When the C9H10AgNO3 (001) surface (P2_1) (H-terminated, with H and C beneath) is calculated with r2SCAN+rVV10, the directionally averaged tensile surface stress is 0.1 N/m.